tetragonal Ti₄NbIn₃ in #139 was studied in r2SCAN, where its mean Bader effective charge Q_B of Ti equals 0.93 e, its mean Bader effective charge Q_B of Nb equals -0.66 e and its mean Bader effective charge Q_B of In equals -1.02 e.
Within r²SCAN+rVV10, orthorhombic Sr₅Ca₅Bi₆ in #38 is found to have a mean Bader effective charge Q_B of Sr of 1.25 e, a mean Bader effective charge Q_B of Ca of 1.35 e and a mean Bader effective charge Q_B of Bi of -2.07 e.
tetragonal IrPtZnAl in #99 was studied in r2SCAN, where its mean Bader effective charge Q_B of Ir equals -1.55 e, its mean Bader effective charge Q_B of Pt equals -1.35 e, its mean Bader effective charge Q_B of Zn equals 0.63 e and its mean Bader effective charge Q_B of Al equals 2.27 e.
Within r2SCAN, hexagonal TbMn₆Sn₆ in #191 is found to have a mean Bader effective charge Q_B of Tb of 1.44 e, a mean Bader effective charge Q_B of Mn of 0.31 e and a mean Bader effective charge Q_B of Sn of -0.55 e.
Within r²SCAN+rVV10, orthorhombic Tl₃AsSe₄ in #62 is found to have a mean Bader effective charge Q_B of Tl of 0.56 e, a mean Bader effective charge Q_B of As of 0.62 e and a mean Bader effective charge Q_B of Se of -0.57 e.
Within r2SCAN, monoclinic Ba₂GeSi₃O₁₀ in #4 is found to have a mean Bader effective charge Q_B of Ba of 1.69 e, a mean Bader effective charge Q_B of Ge of 2.49 e, a mean Bader effective charge Q_B of Si of 3.32 e and a mean Bader effective charge Q_B of O of -1.58 e.
Within r²SCAN+rVV10, monoclinic In₂AlCrTe₆ in #15 is found to have a mean Bader effective charge Q_B of In of 0.83 e, a mean Bader effective charge Q_B of Al of 1.95 e, a mean Bader effective charge Q_B of Cr of 1.03 e and a mean Bader effective charge Q_B of Te of -0.77 e.
LaMgPd5P2 in P4/mmm was studied in r2SCAN, where its mean Bader effective charge Q_B of La equals 1.66 e, its mean Bader effective charge Q_B of Mg equals 1.60 e, its mean Bader effective charge Q_B of Pd equals -0.47 e and its mean Bader effective charge Q_B of P equals -0.46 e.
monoclinic Cs₂Pb₂SeS₂ in #12 was studied in r²SCAN+rVV10, where its mean Bader effective charge Q_B of Cs equals 0.79 e, its mean Bader effective charge Q_B of Pb equals 0.79 e, its mean Bader effective charge Q_B of Se equals -1.01 e and its mean Bader effective charge Q_B of S equals -1.07 e.
orthorhombic FrZnSbTe₃ in #63 was studied in r²SCAN+rVV10, where its mean Bader effective charge Q_B of Fr equals 0.78 e, its mean Bader effective charge Q_B of Zn equals 0.55 e, its mean Bader effective charge Q_B of Sb equals 0.71 e and its mean Bader effective charge Q_B of Te equals -0.68 e.
Within r²SCAN+rVV10, monoclinic Sr₃ScBi₃ in #12 is found to have a mean Bader effective charge Q_B of Sr of 1.40 e, a mean Bader effective charge Q_B of Sc of 1.49 e and a mean Bader effective charge Q_B of Bi of -1.90 e.
Within r2SCAN, cubic Ba₂PdPtZn₆ in #225 is found to have a mean Bader effective charge Q_B of Ba of 1.24 e, a mean Bader effective charge Q_B of Pd of -1.08 e, a mean Bader effective charge Q_B of Pt of -1.45 e and a mean Bader effective charge Q_B of Zn of 0.01 e.
Within r2SCAN, La2YSc in C2/m is found to have a mean Bader effective charge Q_B of La of -0.06 e, a mean Bader effective charge Q_B of Y of 0.39 e and a mean Bader effective charge Q_B of Sc of -0.26 e.
Within r2SCAN, NbRu3Al2 in P4/mmm is found to have a mean Bader effective charge Q_B of Nb of 1.32 e, a mean Bader effective charge Q_B of Ru of -1.73 e and a mean Bader effective charge Q_B of Al of 1.93 e.
Within r²SCAN+rVV10, C18H18N8Pd in P-1 is found to have a mean Bader effective charge Q_B of Pd of 0.86 e, a mean Bader effective charge Q_B of C of 0.34 e, a mean Bader effective charge Q_B of N of -1.00 e and a mean Bader effective charge Q_B of H of 0.06 e.
monoclinic Y₂CuGe₂ in #12 was studied in r2SCAN, where its mean Bader effective charge Q_B of Y equals 1.56 e, its mean Bader effective charge Q_B of Cu equals -0.45 e and its mean Bader effective charge Q_B of Ge equals -1.34 e.
orthorhombic Y₄AlGe₃ in #25 was studied in r2SCAN, where its mean Bader effective charge Q_B of Y equals 1.52 e, its mean Bader effective charge Q_B of Al equals -0.68 e and its mean Bader effective charge Q_B of Ge equals -1.80 e.
Within r2SCAN, tetragonal Au₅InSi in #123 is found to have a mean Bader effective charge Q_B of Au of -0.37 e, a mean Bader effective charge Q_B of In of 0.91 e and a mean Bader effective charge Q_B of Si of 0.97 e.
monoclinic Rb₂Co(SO₄)₂·6H₂O in #14 was studied in r²SCAN+U, where its mean Bader effective charge Q_B of Rb equals 0.91 e, its mean Bader effective charge Q_B of Co equals 1.48 e, its mean Bader effective charge Q_B of H equals 0.64 e, its mean Bader effective charge Q_B of S equals 4.06 e and its mean Bader effective charge Q_B of O equals -1.36 e.
rhombohedral Bi₂NiGeO₆ in #146 was studied in r²SCAN+U, where its mean Bader effective charge Q_B of Bi equals 1.96 e, its mean Bader effective charge Q_B of Ni equals 1.35 e, its mean Bader effective charge Q_B of Ge equals 2.50 e and its mean Bader effective charge Q_B of O equals -1.30 e.
Within r2SCAN, monoclinic Ca₈Mg₂Zn in #12 is found to have a mean Bader effective charge Q_B of Ca of 1.10 e, a mean Bader effective charge Q_B of Mg of -2.81 e and a mean Bader effective charge Q_B of Zn of -3.22 e.
Within r2SCAN, monoclinic BaCmF₅ in #15 is found to have a mean Bader effective charge Q_B of Ba of 1.74 e, a mean net atomic charge of curium from Bader analysis of 2.33 e and a mean Bader effective charge Q_B of F of -0.81 e.
orthorhombic AcMgPtZn₂ in #44 was studied in r2SCAN, where its mean Bader effective charge Q_B of Ac equals 1.66 e, its mean Bader effective charge Q_B of Mg equals 1.47 e, its mean Bader effective charge Q_B of Pt equals -1.94 e and its mean Bader effective charge Q_B of Zn equals -0.60 e.
BaW2O6(TeO3) in Pnma was studied in r2SCAN, where its mean Bader effective charge Q_B of Ba equals 1.70 e, its mean Bader effective charge Q_B of W equals 3.10 e, its mean Bader effective charge Q_B of Te equals 2.45 e and its mean Bader effective charge Q_B of O equals -1.15 e.
Within r2SCAN, monoclinic Hf₂Nb₃Ge₄ in #14 is found to have a mean Bader effective charge Q_B of Hf of 1.45 e, a mean Bader effective charge Q_B of Nb of 0.79 e and a mean Bader effective charge Q_B of Ge of -1.32 e.
Within r2SCAN, HP2-SiS₂ in #14 is found to have a mean Bader effective charge Q_B of Si of 2.68 e and a mean Bader effective charge Q_B of S of -1.34 e.
Within r2SCAN, orthorhombic RbV₂O₄(IO₃)₃ in #46 is found to have a mean Bader effective charge Q_B of Rb of 0.92 e, a mean Bader effective charge Q_B of V of 2.34 e, a mean Bader effective charge Q_B of I of 2.74 e and a mean Bader effective charge Q_B of O of -1.06 e.
tetragonal InAlSe₂ in #140 was studied in r²SCAN+rVV10, where its mean Bader effective charge Q_B of In equals 0.57 e, its mean Bader effective charge Q_B of Al equals 2.23 e and its mean Bader effective charge Q_B of Se equals -1.40 e.
Within r²SCAN+rVV10, monoclinic NaTl₂InBr₄ in #10 is found to have a mean Bader effective charge Q_B of Na of 0.88 e, a mean Bader effective charge Q_B of Tl of 0.66 e, a mean Bader effective charge Q_B of In of 0.71 e and a mean Bader effective charge Q_B of Br of -0.73 e.
Cr2P5O16 in P2/c was studied in r²SCAN+U, where its mean Bader effective charge Q_B of Cr equals 2.13 e, its mean Bader effective charge Q_B of P equals 3.90 e and its mean Bader effective charge Q_B of O equals -1.48 e.
Ru4ZnSi3 in P4/mmm was studied in r2SCAN, where its mean Bader effective charge Q_B of Ru equals -0.72 e, its mean Bader effective charge Q_B of Zn equals 0.52 e and its mean Bader effective charge Q_B of Si equals 0.78 e.
Within r²SCAN+rVV10, trigonal TlSrAcBr₆ in #163 is found to have a mean Bader effective charge Q_B of Tl of 0.73 e, a mean Bader effective charge Q_B of Sr of 1.59 e, a mean Bader effective charge Q_B of Ac of 2.17 e and a mean Bader effective charge Q_B of Br of -0.75 e.